First-principles data

Compound & Symmetry & System & observed & Method & Result \\
\hline
HfSnS2Se2 & P3m1 & - & - & optB88-vdW & calculated smallest direct gap 1.310 eV \\
Co$_{3}$ZnN & Pm$\bar{3}$m & ↑↓↑↓ spin stacking of (111) planes & - & RPBE & net moment 0.00 μB/atom \\
NaCl-type BaS & - & +2% axial strain along [110] at fixed cross-section & unstrained BaS (NaCl type, Fm-3m): smallest direct gap 3.94 eV (single crystal, 2 K, direct gap at X point) & GW (G0W0 from LDA) & calculated smallest direct gap 3.641 eV \\
K$_{2}$SeBr$_{3}$I$_{3}$ & R3m & - & - & PBEsol & energy of formation -0.94 eV/atom \\